DFT results

Within r2SCAN, TaTiCu (P4/nmm) (on the lattice of HfTiCu) is found to have a mean distance to the nearest neighbour of 2.732 Å and a mean distance from the Ta site to its 13 nearest neighbours of 2.993 Å. LiTiRhGe (F-43m) (on the lattice of LiHfRhGe) was studied in PBEsol, where its mean distance to the nearest neighbour equals 2.670 Å and its mean distance from the Ti site to its 8 nearest neighbours equals 2.670 Å. A two-dimensional structure of GST124 (GeSb2Te4) (-1% uniaxial strain along the shortest lattice vector) was studied in PBEsol, where its mean distance to the nearest neighbour equals 2.938 Å, its height between the outermost atoms equals 10.95 Å, its shortest distance from Ge to its first shell of neighbours equals 2.784 Å, its longest distance from Ge to its first shell of neighbours equals 2.797 Å and its transverse strain in the plane equals 0.236 %. Within r2SCAN, Cu2GeTe3 (Imm2) (+1% uniaxial strain along [001], other dimensions held) is found to have a mean distance to the nearest neighbour of 2.575 Å, a shortest distance from Ge to its first shell of neighbours of 2.621 Å and a longest distance from Ge to its first shell of neighbours of 2.721 Å. Cu2TiSeTe2 (Cmc2_1) (-1.5% strain along [010], no Poisson relaxation) was studied in r2SCAN, where its mean distance to the nearest neighbour equals 2.455 Å, its shortest distance from Te to its first shell of neighbours equals 2.621 Å and its longest distance from Te to its first shell of neighbours equals 2.893 Å. Nb2TaVGe2 (Immm) (with the lattice vectors of Hf2TaVGe2) was studied in r2SCAN, where its mean distance to the nearest neighbour equals 2.695 Å and its mean distance from the Nb site to its 5 nearest neighbours equals 2.738 Å. WOs2Ni (P4/mmm) (with the lattice vectors of WFe2Ni) was studied in PBEsol, where its mean distance to the nearest neighbour equals 2.519 Å and its mean distance from the Os site to its 12 nearest neighbours equals 2.530 Å. Within PBEsol, HgCd2S2Se (P3m1) (with the lattice vectors of HgZn2S2Se) is found to have a mean distance to the nearest neighbour of 2.411 Å and a mean distance from the Cd site to its 4 nearest neighbours of 2.412 Å.